Computed values

r2SCAN+rVV10//rev-vdW-DF2 gives MoO₂Cl₂* → MoOCl₂* + O* on Mo(110) with 6.2 × 10¹⁴ O atoms/cm² present beforehand (supercell area of 1.12 nm²) (remark: the same calculation in rev-vdW-DF2 missed its lab check on clean surfaces' barriers; the layer rearranges into a higher form than its reference, and a lower one may exist; an adsorbed state may be short-lived; it may split as it lands) an activation barrier from the adsorbed reactant of 0.71 eV. optB88-vdW//rev-vdW-DF2 predicts that H elimination from cyclo[CH₂CH₂CH₂CHCH₂CH₂CHCH]* on Ru(0001) to give cod* + H* (cod: 1,5-cyclooctadiene) (remark: the same calculation in rev-vdW-DF2 missed its lab check) has an activation barrier from the adsorbed reactant of 0.60 eV. optB88-vdW//rev-vdW-DF2 gives the reaction SiHBr* → SiH* + Br* on Si-terminated TaSi2(10-12) (remark: the same calculation in rev-vdW-DF2 missed its lab check; the surface itself rearranges) an activation barrier from the adsorbed reactant of 0.61 eV. optB88-vdW//rev-vdW-DF2 predicts that cyclo[C(CH₂CH₃)(SiI₂)CHCHCHCH]* → EtCp* + SiI₂* on Si-terminated NiSi₂(111) (remark: the same calculation in rev-vdW-DF2 missed its lab check; a reactant or product has no intact minimum) has an activation barrier from the adsorbed reactant of 0.83 eV. rev-vdW-DF2 gives the reaction CH3CH2CH2* → CH3CH2CH* + H* on Si-terminated C54-TiSi2(111) (remark: this method missed its lab check) an activation barrier from the adsorbed reactant of 0.88 eV. rev-vdW-DF2 predicts that the reaction AlH2(Me-amd)* → AlH(Me-amd)* + H* on Al/Ni-terminated NiAl(110) (Me-amd: N,N'-dimethylacetamidinate) (remark: this method missed its lab check) has an activation barrier from the adsorbed reactant of 0.05 eV and an energy of the transition state relative to the gas-phase reactant of -2.10 eV. r2SCAN+rVV10//rev-vdW-DF2 predicts that the AlH(a) → Al(a) + H(a) dissociation step on the W(110) facet (remark: the same calculation in rev-vdW-DF2 missed its lab check) has an activation barrier from the adsorbed reactant of 0.02 eV. optB88-vdW//rev-vdW-DF2 predicts that MoO₂(NH)Br* decomposition to MoO₂NBr* + H* over Mo/N-terminated β-Mo₂N(001) (remark: the same calculation in rev-vdW-DF2 missed its lab check; the program warned about an electronic state) has an activation barrier from the adsorbed reactant of 1.64 eV. rev-vdW-DF2 predicts that the TiSi(210) surface reaction CH₂* → CH* + H* (Si-terminated slab, cell edges b < c < a) (remark: this method missed its lab check) has an activation barrier from the adsorbed reactant of 0.96 eV. optB88-vdW//rev-vdW-DF2 predicts that the reaction Ru(tmm)(CO)2* → Ru(tmm)(CO)* + CO* on Ru/Si-terminated CsCl-type RuSi(110) (tmm: trimethylenemethane) (remark: the same calculation in rev-vdW-DF2 missed its lab check) has an activation barrier from the adsorbed reactant of 0.33 eV. r2SCAN+rVV10//rev-vdW-DF2 gives SiH₂Cl(ads) → SiH₂(ads) + Cl(ads) on the Ir(111) surface (remark: the same calculation in rev-vdW-DF2 missed its lab check; further bonds break past the saddle) an activation barrier from the adsorbed reactant of 0.35 eV. optB88-vdW//rev-vdW-DF2 gives the reaction Al(C2H5)(dmap)* → Al(C2H5)* + dmap* on Al-terminated θ-CuAl2(001) (dmap: 1-dimethylamino-2-propoxide) (remark: the same calculation in rev-vdW-DF2 missed its lab check; DFT didn't follow the whole path) an activation barrier from the adsorbed reactant of 1.00 eV. RPBE//rev-vdW-DF2 gives the reaction AlH2(N(CH3)2)* → AlH2* + N(CH3)2* on Al-terminated γ-TiAl(110) an activation barrier from the adsorbed reactant of 0.81 eV and an energy of the transition state relative to the gas-phase reactant of -0.68 eV. RPBE//rev-vdW-DF2 gives C₂H₆(ads) → 2 CH₃(ads) on Al₃Sc(111) with Al/Sc termination (remark: the reactant is unbound in this method, so this means little) an activation barrier from the adsorbed reactant of 2.65 eV. r2SCAN+rVV10//rev-vdW-DF2 gives the reaction Rh(acac)(CO)2* → Rh(acac)(CO)* + CO* on Rh(111) precovered with 5.1 H per nm² (1.57 nm² cell, acac: acetylacetonate) (remark: the same calculation in rev-vdW-DF2 missed its lab check on clean surfaces' barriers; the slab's lower magnetic state isn't used) an activation barrier from the adsorbed reactant of 0.29 eV, an energy of the transition state relative to the gas-phase reactant of -3.53 eV and an energy of the transition state less that on the clean surface, both relative to the gas of 0.18 eV. optB88-vdW//rev-vdW-DF2 gives the reaction CNH* → NH* + C* on Mo/Si-terminated tetragonal MoSi2(110) (remark: the same calculation in rev-vdW-DF2 missed its lab check) an activation barrier from the adsorbed reactant of 1.15 eV. RPBE//rev-vdW-DF2 gives the reaction SiN(C(CH3)(NCH(CH3)2))(CH(CH3)2)* → iPr-amd* + Si* on Ni-terminated δ-Ni2Si(100) (axes b < a < c) (iPr-amd: N,N'-diisopropylacetamidinate) (remark: the surface itself rearranges) an activation barrier from the adsorbed reactant of 1.36 eV. rev-vdW-DF2 predicts that Co(CH₂CHCH₂)(CO)₂(a) → Co(CO)₂(a) + CH₂CHCH₂(a) on the cobalt (0001) surface (remark: this method missed its lab check) has an activation barrier from the adsorbed reactant of 0.38 eV. optB88-vdW//rev-vdW-DF2 predicts that the formation of Al(N(CH₃)₂)2* and acac* from (acac)Al(N(CH₃)₂)2* on CoAl(110) terminated by both Al and Co atoms (acac: acetylacetonate) (remark: the same calculation in rev-vdW-DF2 missed its lab check) has an activation barrier from the adsorbed reactant of 0.86 eV and an energy of the transition state relative to the gas-phase reactant of -1.72 eV. RPBE//rev-vdW-DF2 gives the elementary step AlCl₂I* → AlCl₂* + I* at the Al/Ir-terminated (110) surface of IrAl an activation barrier from the adsorbed reactant of 0.01 eV and an energy of the transition state relative to the gas-phase reactant of -1.56 eV. optB88-vdW//rev-vdW-DF2 predicts that the reaction B2* → 2 B* on Al-terminated Al3Ti(110) (remark: the same calculation in rev-vdW-DF2 missed its lab check; the saddle has no imaginary mode on a rigid slab; a lower path, on which other bonds change too, may exist) has an activation barrier from the adsorbed reactant of 2.23 eV. optB88-vdW//rev-vdW-DF2 gives the decomposition of the CuCl adsorbate to Cu and Cl adatoms on copper (111) (remark: the same calculation in rev-vdW-DF2 missed its lab check; it probably has a faster way to split) an activation barrier from the adsorbed reactant of 0.18 eV and an energy of the transition state relative to the gas-phase reactant of -2.28 eV. r2SCAN+rVV10//rev-vdW-DF2 predicts that the HfSi(210) surface reaction CH₂N* → HCN* + H* (Si-terminated slab, cell edges b < c < a) (remark: the same calculation in rev-vdW-DF2 missed its lab check) has an activation barrier from the adsorbed reactant of 1.28 eV. r2SCAN+rVV10//rev-vdW-DF2 predicts that bond cleavage in CH₃Br* yielding CH₃* + Br* on ε-TaN(101̄1) terminated by N atoms (remark: the same calculation in rev-vdW-DF2 missed its lab check) has an activation barrier from the adsorbed reactant of 0.00 eV and an energy of the transition state relative to the gas-phase reactant of -1.39 eV.